First-principles data

Formula & Space group & System & Theory & Remark & Result \\
\hline
bare Ru(0001) & - & surface Ru atom (bonded to 9 Ru, and to N of the adsorbate; 0.1 Å above the adsorbate-free surface's top heavy atom; one of 3 alike) beside intact adsorbed NO, coverage 0.99 per nm² & r2SCAN+rVV10 & - & shortest bond length Ru-Ru 2.61 Å; longest bond length Ru-Ru 2.82 Å; bond length Ru-N (to the adsorbate) 2.03 Å \\
Rh(211) bearing an acac adlayer & - & 1.07 nm² cell, acac: acetylacetonate & r2SCAN+rVV10//rev-vdW-DF2 & not checked against measurements; the slab's lower magnetic state isn't used & mean formation energy per adsorbate (0.9 per nm², against CH4(g), H2O(g) and H2(g)) 3.93 eV; mean formation energy per adsorbate (1.9 per nm², against CH4(g), H2O(g) and H2(g)) 4.00 eV; mean formation energy per adsorbate (2.8 per nm², against CH4(g), H2O(g) and H2(g)) 4.24 eV; mean formation energy per adsorbate (3.7 per nm², against CH4(g), H2O(g) and H2(g)) 4.92 eV; mean formation energy per adsorbate (4.7 per nm², against CH4(g), H2O(g) and H2(g)) 5.28 eV \\
gaseous ZrS2⁻ & - & doublet, anion of: zirconium disulfide & ωB97X-D3(BJ) & - & harmonic wavenumber (mode 1 of 3 in ascending order) 126 cm-1; harmonic wavenumber (mode 2 of 3 in ascending order) 502 cm-1; harmonic wavenumber (mode 3 of 3 in ascending order) 505 cm-1 \\
Cl* + NH₃* → HCl* + NH₂* on Si-terminated NbSi₂(101̄2) & - & - & RPBE//rev-vdW-DF2 & not checked against measurements & reaction energy (each species adsorbed separately) 0.71 eV \\
PtAl₂ & Fm3̄m, cubic & hop of a host Al atom into an adjacent Al vacancy, jump vector (0, 0, 0.5) in fractional coordinates, jump length 2.95 Å & LAK + a wind-force scattering model & the same calculation in r2SCAN missed its lab check; its sign is often wrong in transition metals & electron-wind coefficient K, the wind's effective charge times the resistivity (negative if pushed along the electron flow) (current along the jump) -52 μΩ cm \\
β-Si₃N₄(0001) (θ_F = 6.0 nm⁻², θ_NH = 6.0 nm⁻²) & - & 1.50 nm² supercell & r2SCAN+rVV10 & - & highest occupied level of the slab's upper half (relative to vacuum) -6.26 eV; lowest unoccupied level of the slab's upper half (relative to vacuum) -0.93 eV \\
gas-phase ligand exchange Al(CH3CH(CH3)O)(CH3)2 + Si2H6 → AlH(CH3CH(CH3)O)(CH3) + CH3SiH2SiH3 & - & - & transition-state theory with Eckart tunneling on ωB97M-V//ωB97X-D3(BJ) & not checked against measurements & log10 of the reaction probability per collision (100 °C, high-pressure limit) -21.3; log10 of the reaction probability per collision (200 °C, high-pressure limit) -18.3; log10 of the reaction probability per collision (300 °C, high-pressure limit) -16.3; log10 of the reaction probability per collision (400 °C, high-pressure limit) -14.9 \\
alpha-quartz SiO₂ & P3₂21, trigonal & B_Si–Kᵢ complex, charge 0, C1 symmetry, local vibrational mode: the 2nd highest of 2, in a phonon gap & r2SCAN & its lab check passed, but had no case like this; the structure may be metastable in r2SCAN; may lie within the host's longitudinal optical band & harmonic wavenumber 898 cm-1; harmonic wavenumber (¹⁰B in place of ¹¹B at the defect's B) 926 cm-1; harmonic wavenumber (³⁰Si in place of ²⁸Si at a nearby Si) 895 cm-1 \\
Co6 cluster adsorbed on clean GaN(101̄0) & - & lowest-energy structure found, unreacted with the surface & PBEsol & the same calculation in r2SCAN+rVV10 missed its lab check; the flat form isn't level & binding energy per atom against isolated adatoms (positive if bound) 1.42 eV; energy to detach one atom as an isolated adatom 1.66 eV; energy per atom relative to the bulk metal 1.56 eV; binding energy per atom against free atoms (positive if bound) 4.26 eV; energy to split into adsorbed clusters of 4 and 2 atoms 1.37 eV; energy to split into adsorbed clusters of 3 and 3 atoms 1.28 eV \\
gas-phase dissociative electron attachment e⁻ + MeSO3H → CH3SO2⁻ + OH & - & parent molecule: methanesulfonic acid & ωB97M-V//ωB97X-D3(BJ) & not checked against measurements & thermochemical threshold energy at 0 K 1.30 eV \\
C_i near the SiO₂/4H-SiC(11̄00) interface & - & 0.9 Å into the 4H-SiC from interface 1, bonded to 3 C at charge +2, bonded to 3 C + 1 Si at charge -4 & HSE06 & one site in one model; includes a wider rearrangement of the stack; the defect moves or rebonds away from this site; not converged with the cell's size; an unsure charge correction; this method missed its lab check & transition level above valence band of 4H-SiC (0/-2) 2.21 eV; transition level below conduction band of 4H-SiC (0/-2) 0.93 eV; transition level above valence band of amorphous SiO2 (0/-2) 4.36 eV; transition level below conduction band of amorphous SiO2 (0/-2) 3.12 eV; transition level above valence band of 4H-SiC (-2/-3) 2.72 eV; transition level below conduction band of 4H-SiC (-2/-3) 0.42 eV \\
SiMe3(NEt2) adsorbed on 4H-SiC(0001), with one OH on each top Si atom & - & coverage 1.02 per nm², intact & r2SCAN+rVV10 in VASP & not checked against measurements; an idealized termination & adsorption energy (negative if bound) -0.64 eV \\
the gas-phase dissociative electron attachment e⁻ + TeCl3 → TeCl2⁻ + Cl & - & - & r2SCAN-D4//ωB97X-D3(BJ) & not checked against measurements & thermochemical threshold energy at 0 K -0.89 eV \\
gas-phase reaction cyclo[CH(CH3)CH2CH2CH2CH2CH2] → cyclo[CH(CH3)CH2CH2CH2CHCH] + H2 & - & - & rev-vdW-DF2//PBE0-D3(BJ) & not checked against measurements & reaction enthalpy at 298 K 110.5 kJ/mol \\
non-crystalline In₂O₃ & - & In atom (bonded to 7 O at 2.19 to 2.42 Å), pristine, quenched model 4 & HSE06 on r2SCAN geometries & such values missed their lab check, which had only other elements; a learned potential made the glass; the sign means little, as η is near 1 & quadrupole coupling C_Q of ¹¹⁵In 157 MHz \\
near-interface V_O in a Hf₀.₅Zr₀.₅O₂/SiO₂/Si(001) heterostructure & - & 4.7 Å into the amorphous Hf0.5Zr0.5O2 from interface 3, the second interface of SiO2 with Hf0.5Zr0.5O2, at a site bonded to 2 Hf + 1 Zr & HSE06 & one site in one model; shallow levels aren't counted; includes a wider rearrangement of the stack; a lower structure may be missing & stable charge with the Fermi level at the VBM of Si 2 e; stable charge with the Fermi level at the CBM of Si 0.00 e \\
vacuum-separated HfO₂ (110) slab containing 8 cation planes and constructed from the non-centrosymmetric orthorhombic structure (space group Pca2_1) & - & polar axis ∥ c, double-sided H₂O adsorption at 2 per 36 Å² per face & r2SCAN+rVV10 & not checked against measurements; sensitive to the arrangement of H; the k-mesh can miss a band edge & electron affinity (from the bulk band edge, mean of both faces) 1.76 eV \\
F atom elimination from HfFCl₂ upon gas-phase electron capture to leave the HfCl₂⁻ anion & - & - & PBE0-D3(BJ)//ωB97X-D3(BJ) & not checked against measurements & thermochemical threshold energy at 0 K 5.48 eV \\
Al_4 cluster on monolayer WSe₂ & - & most stable 3D or vertical isomer & r2SCAN+rVV10 & - & shortest Al-Al distance within the cluster 2.46 Å; shortest distance to a surface Se atom 2.58 Å; net Bader charge on the cluster 0.91 e; net Hirshfeld spin moment on the cluster 0.0 μB; adhesion energy against the free cluster frozen in this shape (positive if bound) 1.24 eV \\
gaseous Zn(NMe2)⁺ & - & triplet, cation of: (dimethylamido)zinc & B2GP-PLYP-D3(BJ)//ωB97X-D3(BJ) & the singlet is spin-contaminated, so the true gap is probably about twice this & electronic energy of the singlet relative to the triplet 0.13 eV \\
the transition state for diffusion of Cl into the Si-terminated NiSi2(111) surface & - & 2.0 Cl atoms/nm², between its most stable site on the surface and that up to 2.58 Å deep & rev-vdW-DF2 & the saddle leads to a state with a displaced host atom & height of Cl above the clean surface's top atoms -2.22 Å; distance from Cl to the nearest Ni 2.15 Å; distance from Cl to the nearest Si 2.15 Å; Bader charge of Cl -0.82 e \\
gaseous CBrI & - & name: bromoiodomethylene & r2SCAN-D4//ωB97X-D3(BJ) & not checked against measurements & vertical electron affinity 1.85 eV; adiabatic electron affinity 2.24 eV; anion vertical detachment energy 2.38 eV \\
excess Sr atom in non-crystalline Si₃N₄ & - & q = 0, cell-to-cell mean & PBEsol on r2SCAN geometries & not checked against measurements; a learned potential made the glass; the guest binds to a flaw of the glass in some cells; a lower path may be missing & barrier to migrate 10 Å from its lowest site 6.03 eV \\
BH* dissociation to B* and H* on the Mo(110) surface & - & - & optB88-vdW//rev-vdW-DF2 & not checked against measurements & reaction energy (each species adsorbed separately) 0.00 eV \\
a-SiC:H (42 at.% H, Si₄₀C₄₄H₆₀) & - & reaction Si-Si + H2 → Si-H + H-Si of one molecule with one Si-Si bond, representative site, bond length 2.28 Å, first shell of attacked Si: 2 C + 2 Si, first shell of leaving Si: 3 C + 1 Si at 103°, 112°, 117° to the bond & rev-vdW-DF2 on r2SCAN+rVV10 geometries & not checked against measurements; the glass is a bond-switching model & energy of the molecule beside the bond before it reacts (relative to the free gas and the empty glass) 0.16 eV \\
ZrN & Fm3̄m, cubic & Ti diffusion by exchange with a vacancy, substitutional on the Zr site, paired with V_Zr & HSE06 on r2SCAN geometries & not checked against measurements; a hybrid on so coarse a k-mesh is unreliable in a metal; activation energies built on it missed their lab check & migration barrier (in all three dimensions) 3.90 eV \\
amorphous Ga2O3 & - & O atom (neighbours Ga at 1.84 Å (which has 4 O), Ga at 1.90 Å (5 O), Ga at 1.91 Å (5 O)), defect-free, quenched sample 1, 1 eV broadening, energy scale calibrated to ZnO's measured peak & LAK with a full core hole on r2SCAN geometries & such values missed their lab check; a learned potential made the glass & onset of the O K-edge absorption (where the cross-section reaches 0.25 Mb) 533.01 eV; centroid of the O K-edge absorption (over 528 to 548 eV) 538.99 eV; peak energy of the O K-edge absorption (1st of 4 peaks) 535.3 eV; peak energy of the O K-edge absorption (2nd of 4 peaks) 538.1 eV; peak energy of the O K-edge absorption (3rd of 4 peaks) 541.1 eV; peak energy of the O K-edge absorption (4th of 4 peaks) 545.3 eV \\
Cu(111) + 4.6 S/nm² (adsorbed on the bare surface) & - & reaction 1/2 S2(g) → S(surface), 0.66 nm² supercell & rev-vdW-DF2//r2SCAN+rVV10 & r2SCAN+rVV10 missed its lab check & mean reaction energy (from zero up to this coverage) -1.98 eV; mean reaction energy (from 1.5 per nm² up to this coverage) -1.98 eV \\
tetragonal-phase (P4mm) BaTiO₃(001) with RuO₂-terminated SrRuO₃(001) top and bottom contacts shorted together & - & tFE = 17 cation layers, BaO-terminated, film strain εxx = εyy = -3%, cubic perovskite SrRuO₃ strained to the FE lattice, sharp interfaces, single domain & RPBE on r2SCAN+rVV10 geometries & not checked against measurements; sensitive to the k-mesh; sensitive to spin; carriers spilled into the film in r2SCAN+rVV10, so barriers and fields reflect a pinned band edge, not the interface & out-of-plane electric field in the film (negative if it opposes the polarization) -3.9 MV/cm \\
SiON wet-etch step in which OH⁻ cleaves the Si-O bond of the model cluster Si(NH₂)(OH)₂-OSiH₃ in water & - & associative pathway, 3 additional explicit waters, etchant concentration 1 mol/L & ωB97M-V/C-PCM//B3LYP-D4 & this method missed its lab check & Gibbs energy barrier at 25 °C (largest rise from the reactants or any minimum reached first) 43.4 kJ/mol; log10 of the Eyring rate per bond in s⁻¹ (25 °C, 1 mol/L of etchant) 5.2 \\
wurtzite GaN alloyed with Gd at 16.7% of the cation sites & - & (0001) film, biaxial strain ε = 0%, one quasi-random cation arrangement in a Ga₄₀Gd₈N₄₈ cell & r2SCAN & not checked against measurements & lattice constant a 3.298 Å; lattice constant c 5.280 Å \\
bare W(110) & - & full inhibitor layer of phenol (bound by phenol → C6H5O* + ½ H2), 1.48 nm² cell, 2.7 molecules per nm² & optB88-vdW//r2SCAN+rVV10 & r2SCAN+rVV10 missed its lab check on layers' densities and losses & mean reaction energy per molecule -2.65 eV; reaction energy of putting back the most weakly held molecule -1.59 eV \\